Simulation summary

ordered ScSb0.5P0.5 (space group P63/mmc) by r2SCAN meta-GGA → CIELAB lightness 70, CIE 1976 a* coordinate 0.00, colour coordinate b* -7, chroma in the CIE L*a*b* colour space 7
ordered ScSI0.5Br0.5 (space group Pmm2) by r2SCAN+rVV10 → electron effective mass along b 1.2 m₀, effective electron mass in the a direction 2.7 m₀, m_e* along c 5.4 m₀
Na3AcBi2Se6 (space group C2/m) by r2SCAN+rVV10 → average net Bader charge per Na atom 0.86 e, average net Bader charge per Bi atom 1.18 e, average net Bader charge per Ac atom 1.99 e, average net Bader charge per Se atom -1.15 e
K8O4Br (space group C2/m) by HSE06 hybrid DFT → calculated single-spin-channel band gap 1.81 eV
ordered BeI0.5Cl1.5 (space group Cm) by r2SCAN+rVV10 → electron effective mass along b 0.61 m₀, electron effective mass at 5° from the normal to the ab plane 0.64 m₀, m_e* at 5° from a 0.89 m₀
LaMgSn (space group P4/nmm) by r2SCAN meta-GGA → La 5d PDOS per atom integrated over occupied states 2.3, occupied La 5d band centre relative to E_F -1.97 eV, La 4f PDOS per atom integrated over occupied states 0.1, occupied La 4f band centre relative to E_F -1.59 eV, Sn 5s PDOS per atom integrated over occupied states 1.5, occupied Sn 5s band centre relative to E_F -7.86 eV
Ta3Ru4Ga (space group P4/mmm) by r2SCAN meta-GGA → E_f -0.48 eV atom⁻¹
Cs3NaBe2Cl8 (space group P-3m1) by HSE06 hybrid DFT → calculated energy gap 6.88 eV